Calculated properties

When GeO5SiZn (P2/c) is calculated with r2SCAN+rVV10, the crystal density is 3.49 g cm⁻³, the decomposition energy (negative if stable) is 108 meV per atom and the cohesive energy per atom is 5.29 eV/atom.
We ran DFT-r2SCAN on Ga5O4Ti (P-1) and found that its crystal density is 5.06 g cm⁻³, its decomposition energy (negative if stable) is 64 meV per atom, its cohesive energy per atom is 4.67 eV/atom and its DOS at the Fermi level is 0.06 per eV per atom.
When MnRbTe2 (I-4m2) is calculated with DFT-r2SCAN, the crystal density is 4.62 g cm⁻³, the decomposition energy (negative if stable) is 140 meV per atom, the cohesive energy per atom is 2.88 eV/atom and the DOS at the Fermi level is 0.38 per eV per atom.
When C2LaSc (Pnma) is calculated with r2SCAN+rVV10, the crystal density is 5.61 g cm⁻³, the decomposition energy (negative if stable) is 116 meV per atom, the cohesive energy per atom is 6.32 eV/atom and the DOS at the Fermi level is 0.15 per eV per atom.